According to rev-vdW-DF2, MnBiTe3 [C2/m] has a mean distance from the Bi site to its first shell of neighbours of 3.071 Å.
According to PBE+D3(BJ), Bi4Se3Te3 [Cm] has a mean distance from the Bi site to its first shell of neighbours of 2.982 Å.
At the DFT-LDA level, Zr4Bi5P3 [Pm] shows a mean distance from the Bi site to its first shell of neighbours of 3.195 Å.
At the DFT (PBEsol) level, Ag2Bi2S3Te3 [Cm] shows a mean distance from the Bi site to its first shell of neighbours of 2.823 Å.